Simulation summary

| Crystal | Space group | Case | Theory | Remark | Result |
|---|---|---|---|---|---|
| Rh5Al3 | Cmmm | +1% biaxial strain in the (010) plane | PBEsol | - | DOS within ~0.2 eV of E$_F$ 0.655 states/eV per atom; E(ε) − E(0) 2.880 meV/atom; average in-plane stress (tensile positive) 3.315 GPa |
| Hf3Ti2C2N3 | R3m | - | r2SCAN | - | DOS within ~0.2 eV of E$_F$ 0.252 states/eV per atom |
| Rb2NbBr2I4 | I4/mmm | - | TASK | doubtful: a missing or small moment may come from starting with too little spin, or none | DOS within ~0.2 eV of E$_F$ 0.616 states/eV per atom |
| AuMgP | P6$_3$/mmc, hexagonal | at 8 gigapascals | HSE06 | - | DOS within ~0.2 eV of E$_F$ 0.061 states/eV per atom |
| TaRe2S2Se4 | P3m1 | - | r2SCAN-L | - | DOS within ~0.2 eV of E$_F$ 0.867 states/eV per atom |
| Au$_7$Ir | Fm$\bar{3}$m, cubic | - | WC | - | DOS within ~0.2 eV of E$_F$ 0.568 states/eV per atom |
| EuPd5 | P6/mmm | +0.5% biaxial strain in the (0001) plane | PBEsol | - | DOS within ~0.2 eV of E$_F$ 2.691 states/eV per atom; spin polarization around the Fermi energy 67.37 %; maximum local spin moment 6.408 μ_B; E(ε) − E(0) 0.485 meV/atom; average in-plane stress (tensile positive) 1.105 GPa |
| VTi$_3$Te$_6$ | R$\bar{3}$, rhombohedral | - | r2SCAN | - | DOS within ~0.2 eV of E$_F$ 0.459 states/eV per atom; spin polarization around the Fermi energy 66.91 %; maximum local spin moment 2.520 μ_B |
| Ge$_3$Si$_2$C | Cm, monoclinic | at 6 gigapascals | r2SCAN | - | DOS within ~0.2 eV of E$_F$ 0.066 states/eV per atom |
| Sn$_2$Mn$_2$La | I4/mmm, tetragonal | - | PBEsol+U | - | DOS within ~0.2 eV of E$_F$ 0.839 states/eV per atom; maximum local spin moment 3.257 μ_B |
| AuAl | P21/m | - | OFR2 | - | DOS within ~0.2 eV of E$_F$ 0.231 states/eV per atom |
| GaMn$_3$Hf$_2$ | R$\bar{3}$m, rhombohedral | - | vdW-DF-cx | - | DOS within ~0.2 eV of E$_F$ 1.003 states/eV per atom |
| zirconium tritelluride (ZrTe$_3$) | Cmcm, orthorhombic | at 4.5 gigapascals | TASK | - | DOS within ~0.2 eV of E$_F$ 0.231 states/eV per atom |
| OsCs$_3$S$_4$ | I4/mmm, tetragonal | - | LAK | - | DOS within ~0.2 eV of E$_F$ 0.578 states/eV per atom; spin polarization around the Fermi energy 72.59 %; maximum local spin moment 1.148 μ_B |
| Au$_6$Ag$_2$GeSb | C2, monoclinic | at the lattice parameters of Ag$_2$Au$_6$InSb | PBEsol | - | DOS within ~0.2 eV of E$_F$ 0.258 states/eV per atom |
| In$_4$Rh$_2$IrBa | R$\bar{3}$m, rhombohedral | biaxially strained by +4.5% in the (11$\bar{2}$0) plane, cell otherwise fixed | optB88-vdW | - | DOS within ~0.2 eV of E$_F$ 0.589 states/eV per atom |
| In$_3$BN$_2$Sb$_2$ | Pm, monoclinic | - | r2SCAN+D3(BJ) | - | DOS within ~0.2 eV of E$_F$ 0.155 states/eV per atom |
| A15 AuZr$_3$ | - | (111)-plane biaxial strain: +1.5% | r2SCAN | - | DOS within ~0.2 eV of E$_F$ 0.966 states/eV per atom; average in-plane stress (tensile positive) 2.250 GPa |
| RhPt5Al4 | P4/mmm | - | SOGGA | doubtful | DOS within ~0.2 eV of E$_F$ 0.676 states/eV per atom |
| TiZr$_2$CN$_2$ | P3m1, trigonal | applied [0001]–[1$\bar{1}$00] shear of +2.4% | PBEsol | - | DOS within ~0.2 eV of E$_F$ 0.321 states/eV per atom; E(ε) − E(0) 3.992 meV/atom; σ$_{shear}$ 4.644 GPa |
| Ni$_2$Pd$_3$Fe$_3$ | Pmmm, orthorhombic | - | WC | - | DOS within ~0.2 eV of E$_F$ 0.686 states/eV per atom; spin polarization around the Fermi energy -60.47 %; maximum local spin moment 3.199 μ_B |
| Mg2SiGe2 | R3m | - | PBEsol | - | DOS within ~0.2 eV of E$_F$ 0.353 states/eV per atom |
| TiZr$_2$Se$_3$Te$_3$ | P3m1, trigonal | at 1.5 gigapascals | MGGAC | - | DOS within ~0.2 eV of E$_F$ 0.207 states/eV per atom |
| Pt$_6$NiFe | I4/mmm, tetragonal | - | rMS-RPBEl | - | DOS within ~0.2 eV of E$_F$ 0.791 states/eV per atom; spin polarization around the Fermi energy -9.58 %; maximum local spin moment 3.339 μ_B |
| hexagonal dipalladium silicide | - | (11$\bar{2}$0)-plane biaxial strain: -2% | PBEsol | - | DOS within ~0.2 eV of E$_F$ 0.200 states/eV per atom; E(ε) − E(0) 6.355 meV/atom; average in-plane stress (tensile positive) -3.566 GPa |
| B20 PtAl | P213 | - | sX-LDA | - | DOS within ~0.2 eV of E$_F$ 0.187 states/eV per atom |
| AlZr$_2$O | P6$_3$/mmc, hexagonal | at the lattice parameters of Ti$_2$AlO | PBEsol+U | - | DOS within ~0.2 eV of E$_F$ 0.551 states/eV per atom |
| Co2Hf3Ge4 | C2/m | - | HSE06 | - | DOS within ~0.2 eV of E$_F$ 0.345 states/eV per atom |
| Nb$_3$TiCN$_3$ | R3m, rhombohedral | - | r2SCAN | - | DOS within ~0.2 eV of E$_F$ 0.338 states/eV per atom |
| A15 triniobium germanide | Pm$\bar{3}$n, cubic | (111)-plane biaxial strain: -1.5% | LDA (VWN) | doubtful: the cells may differ in a second way, such as a distortion that only some of them made, so their differences needn't come from the stated change | DOS within ~0.2 eV of E$_F$ 1.306 states/eV per atom |
| MnRhCoGe | F-43m | - | PBEsol | - | DOS within ~0.2 eV of E$_F$ 0.277 states/eV per atom; average electron speed at the Fermi level 5.889 10⁵ m/s; spin polarization around the Fermi energy 88.53 %; Hill shear modulus 80.14 GPa; Hill Young's modulus E$_H$ 214.3 GPa; elastic tensor component C$_{11}$ 285.6 GPa |
| CoPtNiSi₃ | Pmm2, no. 25 | ε_[100] = -3.6%, uniaxial | AM05 | - | DOS within ~0.2 eV of E$_F$ 0.550 states/eV per atom |